Crystal  System  Method  Remark  Result
the reaction MoOCl4* → MoCl4* + O* on Mo(110) precovered with 5.3 H per nm²  1.12 nm² cell  RPBE//rev-vdW-DF2  the saddle has no imaginary mode on a rigid slab; the top lies below the separated reactants or products  TS energy vs. gas-phase reactant -3.63 eV; change in transition-state energy from the clean surface, with both energies relative to the gas 0.13 eV
the reaction H2O* → OH* + H* on Ru(0001) precovered with 1.3 PhEt per nm²  1.59 nm² cell, PhEt: ethylbenzene  optB88-vdW//rev-vdW-DF2  the same calculation in rev-vdW-DF2 missed its lab check on clean surfaces' barriers; any barrier to entering the layer is left out  TS energy vs. gas-phase reactant 0.07 eV
Si2H6(ads) → SiH3SiH2(ads) + H(ads) on tetragonal MoSi2(112) (Si termination, Si precoverage 16.9 nm⁻²)  surface cell area 1.24 nm²  RPBE//rev-vdW-DF2  the layer has a lower arrangement that the search missed; the surface itself rearranges; counts from the reactant's rearranged layer  TS energy vs. gas-phase reactant 0.73 eV
elementary step Zn(C2H5)2* → Zn(C2H5)* + C2H5* on Ir(111) at an F precoverage of 11.6 nm⁻²  surface cell area 1.03 nm²  optB88-vdW//rev-vdW-DF2  the same calculation in rev-vdW-DF2 missed its lab check on clean surfaces' barriers; a reactant or product has no intact minimum; further bonds break past the saddle  TS energy vs. gas-phase reactant -3.00 eV
Co(acac)2* → Co(CH3C(O)CHC(CH2)O)(acac)* + H* on Co(0001)  acac: acetylacetonate  RPBE//rev-vdW-DF2  it probably has a faster way to split  TS energy vs. gas-phase reactant 1.86 eV
CH3CH2OH* dissociation to CH3CH2O* + H* on Cl/Rh(111) with 6.0 Cl atoms/nm²  surface cell area 1.01 nm²  rev-vdW-DF2  this method missed its lab check on clean surfaces' barriers; any barrier to entering the layer is left out  TS energy vs. gas-phase reactant 0.23 eV
the reaction Ti(N(CH3)2)4* → Ti(N(CH3)2)3* + N(CH3)2* on Si-terminated C54-TiSi2(111) precovered with 8.8 Cl per nm²  1.82 nm² cell  rev-vdW-DF2  this method missed its lab check on clean surfaces' barriers; the surface itself rearranges; the layer rearranges into a higher form than its reference, and a lower one may exist; may include a further rebuilding of the surface; any barrier to entering the layer is left out; only an estimate, as no saddle converged  TS energy vs. gas-phase reactant 0.00 eV
splitting of chemisorbed SiBrI3 into adsorbed SiBrI2 and an iodine adatom on Si-terminated WSi2(112) with the tetragonal structure  -  RPBE//rev-vdW-DF2  -  TS energy vs. gas-phase reactant -0.78 eV
RuO4(ads) → RuO3(ads) + O(ads) on Al-terminated RuAl(100)  -  rev-vdW-DF2  this method missed its lab check; the barrier may be too low, as DFT didn't follow the whole path  TS energy vs. gas-phase reactant -7.13 eV
reaction SiBr3I* → SiBr2I* + Br* on Si-terminated ZrSi2(021) (axes c < a < b)  -  RPBE//rev-vdW-DF2  the path may rise further; only an estimate, as no saddle converged  TS energy vs. gas-phase reactant 0.24 eV
H2O(ads) → OH(ads) + H(ads) on CoSi2(111) (Si termination, O precoverage 10.8 nm⁻²)  surface cell area 1.12 nm²  optB88-vdW//rev-vdW-DF2  the same calculation in rev-vdW-DF2 missed its lab check on clean surfaces' barriers; the layer has a lower arrangement that the search missed; the barrier may be too high, as the path starts above the reactants' lowest state; the surface itself rearranges; counts from the reactant's rearranged layer; the top may be too high, as its layer is in a higher form than the reactant's; may include a further rebuilding of the surface  TS energy vs. gas-phase reactant 0.91 eV; change in transition-state energy from the clean surface, with both energies relative to the gas 0.83 eV
the reaction AlH(CH3)Cl* → AlH(CH3)* + Cl* on Al/Ir-terminated IrAl(110)  -  r2SCAN+rVV10//rev-vdW-DF2  the same calculation in rev-vdW-DF2 missed its lab check  TS energy vs. gas-phase reactant -3.25 eV
I loss from SiI4* to give SiI3* and I* on the Si-terminated (210) facet of TiSi (axis convention b < c < a)  -  rev-vdW-DF2  this method missed its lab check; it probably has a faster way to split  TS energy vs. gas-phase reactant -2.85 eV
reaction SiHCl3(a) → SiCl3(a) + H(a) on IrSi(011), Si termination, b < a < c axis convention  -  RPBE//rev-vdW-DF2  -  TS energy vs. gas-phase reactant 0.40 eV
SiBr3Cl(ads) → SiBr3(ads) + Cl(ads) on Si-terminated NbSi2(10-12)  -  RPBE//rev-vdW-DF2  the path may rise further; only an estimate, as no saddle converged  TS energy vs. gas-phase reactant 0.89 eV
CH3CH(CH3)OH* → CH3C(CH3)OH* + H* on Cu(111)  -  RPBE//rev-vdW-DF2  the saddle is mainly another motion than the bond's breaking  TS energy vs. gas-phase reactant 1.59 eV
reaction SiH3OC(CH3)(CHC(CH3)(O))* → SiH2OC(CH3)(CHC(CH3)(O))* + H* on Sc/Si-terminated ScSi(010) (axes c < a < b)  -  optB88-vdW//rev-vdW-DF2  the same calculation in rev-vdW-DF2 missed its lab check; it probably has a faster way to split  TS energy vs. gas-phase reactant -3.19 eV
splitting of Al(CH3)3* into Al(CH3)2* and CH3* on the aluminum-terminated (001) face of theta-CuAl2 already bearing 1.6 acetylacetonate groups per square nanometer  1.83 nm² cell, acac: acetylacetonate  RPBE//rev-vdW-DF2  -  TS energy vs. gas-phase reactant 0.41 eV
elementary step cyclo[CH2CH2CH2CH2CH2]* → cyclo[CH2CH2CH2CH2CH]* + H* on the Al/Ni-terminated NiAl(110) surface  -  RPBE//rev-vdW-DF2  -  TS energy vs. gas-phase reactant 1.88 eV
RuO3(a) → RuO2(a) + O(a) on the (110) face of CsCl-prototype RuSi terminated by both Ru and Si  -  optB88-vdW//rev-vdW-DF2  the same calculation in rev-vdW-DF2 missed its lab check; the surface itself rearranges; only an estimate, as no saddle converged; a reactant or product has no intact minimum  TS energy vs. gas-phase reactant -4.35 eV
formation of SiCl3* and Me-amd* from SiCl3N(C(CH3)(NCH3))(CH3)* on the Ni-terminated (100) facet of δ-Ni2Si (indexed with b < a < c)  Me-amd: N,N'-dimethylacetamidinate  r2SCAN+rVV10//rev-vdW-DF2  the same calculation in rev-vdW-DF2 missed its lab check; DFT didn't follow the whole path; further bonds break past the saddle  TS energy vs. gas-phase reactant -1.37 eV
SiI3N(C(CH3)(NCH3))(CH3)* → Me-amd* + SiI3* on Si-terminated RhSi(011) (MnP-type, b < a < c)  Me-amd: N,N'-dimethylacetamidinate  r2SCAN+rVV10//rev-vdW-DF2  the same calculation in rev-vdW-DF2 missed its lab check; only an estimate, as no saddle converged; a reactant or product has no intact minimum; further bonds break past the saddle  TS energy vs. gas-phase reactant -0.87 eV
SiFI3(ads) → SiFI2(ads) + I(ads) on Si-terminated NiSi2(111)  -  RPBE//rev-vdW-DF2  the saddle is mainly another motion than the bond's breaking  TS energy vs. gas-phase reactant 0.73 eV